DFT results

- Sc4SnSbTe2 [P2/m]: MACE-MPA-0 (machine-learned potential) VRH shear modulus G 35.64 GPa, Young's modulus (Voigt–Reuss–Hill average) 89.18 GPa, Poisson's ratio νH in the Hill approximation 0.251, longitudinal acoustic velocity (polycrystalline average) 4.439 km s⁻¹, polycrystalline transverse sound velocity 2.559 km s⁻¹, Debye temperature ΘD from the average sound velocity 286.4 K
- Zr6GeBi2 [P-62c]: MACE-MPA-0 (machine-learned potential) VRH shear modulus G 51.32 GPa, Young's modulus (Voigt–Reuss–Hill average) 132.4 GPa, highest Γ-point phonon frequency of the simulation cell 222.2 1/cm, energy per atom referenced to the P-62m-ordered phase with 50% unlike pairs 135.2 meV/atom, Poisson's ratio νH in the Hill approximation 0.290, longitudinal acoustic velocity (polycrystalline average) 4.525 km s⁻¹
- ScB6As7 [R3], constrained to the AlB6As7 lattice: GFN1-xTB (tight binding) VRH shear modulus G 64.37 GPa, Young's modulus (Voigt–Reuss–Hill average) 163.1 GPa, elastic modulus C11 195.9 GPa, elastic modulus C12 60.49 GPa, elastic modulus C13 79.08 GPa
- Fe2CoNi5 [Pmmm]: MEAM (force field) VRH shear modulus G 91.93 GPa, Young's modulus (Voigt–Reuss–Hill average) 237.6 GPa, Poisson's ratio νH in the Hill approximation 0.292, longitudinal acoustic velocity (polycrystalline average) 6.048 km s⁻¹, polycrystalline transverse sound velocity 3.276 km s⁻¹, Debye temperature ΘD from the average sound velocity 485.8 K
- SrCF [C2/m]: GGA-PBEsol VRH shear modulus G 15.42 GPa, Young's modulus (Voigt–Reuss–Hill average) 42.42 GPa, Poisson's ratio νH in the Hill approximation 0.376, longitudinal acoustic velocity (polycrystalline average) 4.518 km s⁻¹, polycrystalline transverse sound velocity 2.017 km s⁻¹
- BaHOBr [P63mc]: r²SCAN VRH shear modulus G 10.24 GPa, Young's modulus (Voigt–Reuss–Hill average) 27.65 GPa, elastic modulus C11 51.41 GPa, elastic modulus C12 25.83 GPa, elastic modulus C13 16.29 GPa
- AgPt7 [R-3m]: SevenNet-l3i5 (machine-learned potential) VRH shear modulus G 54.06 GPa, Young's modulus (Voigt–Reuss–Hill average) 149.9 GPa, elastic modulus C11 323.1 GPa, elastic modulus C12 185.8 GPa, elastic modulus C13 163.3 GPa, elastic modulus C33 311.5 GPa
- Cs6H4ClF [C2/m]: PET-MAD-S 1.6 (machine-learned potential) VRH shear modulus G 7.28 GPa, Young's modulus (Voigt–Reuss–Hill average) 17.75 GPa, Poisson's ratio νH in the Hill approximation 0.219, longitudinal acoustic velocity (polycrystalline average) 2.376 km s⁻¹, polycrystalline transverse sound velocity 1.425 km s⁻¹, Debye temperature ΘD from the average sound velocity 146.3 K
- Au6Pt5 [Immm]: MACE-MPA-0 (machine-learned potential) (remark: doubtful: it relaxed to a cell whose proportions differ from the given one's by over 8%) VRH shear modulus G 28.57 GPa, Young's modulus (Voigt–Reuss–Hill average) 80.59 GPa, Poisson's ratio νH in the Hill approximation 0.410, longitudinal acoustic velocity (polycrystalline average) 3.191 km s⁻¹, polycrystalline transverse sound velocity 1.245 km s⁻¹, Debye temperature ΘD from the average sound velocity 161.3 K
- ScTl3C3 [P63/mmc]: PET-OMat-S (machine-learned potential) VRH shear modulus G 36.74 GPa, Young's modulus (Voigt–Reuss–Hill average) 96.08 GPa, elastic modulus C11 174.9 GPa, elastic modulus C12 85.20 GPa, elastic modulus C13 44.52 GPa, elastic modulus C33 99.03 GPa
- Ag9Pd [P4/m]: SevenNet-0 (machine-learned potential) VRH shear modulus G 17.51 GPa, Young's modulus (Voigt–Reuss–Hill average) 49.47 GPa, elastic modulus C11 113.5 GPa, elastic modulus C12 82.53 GPa, elastic modulus C13 87.60 GPa, elastic modulus C33 110.1 GPa
- KScS2 [P63/mmc]: MACE-MPA-0 (machine-learned potential) VRH shear modulus G 28.73 GPa, Young's modulus (Voigt–Reuss–Hill average) 71.82 GPa, elastic modulus C11 91.13 GPa, elastic modulus C12 31.78 GPa, elastic modulus C13 23.74 GPa, elastic modulus C33 89.91 GPa